Simulation summary

crystal & space group & case & functional & remark & E$_f$ [eV] \\
\hline
monoclinic In$_5$Ga$_2$P$_4$As$_3$ & Cm & neutral arsenic monovacancy (VAs) (site 3 of 3), 42-atom supercell, elemental reference states & PET-OMat-S (machine-learned potential) & - & 1.79 \\
GeSi5 & P63mc & neutral Ge-on-Si antisite (site 2 of 5), 48-atom cell, Ge-rich & HSE06 & doubtful: it includes the strain energy of another functional's geometry & 0.03 \\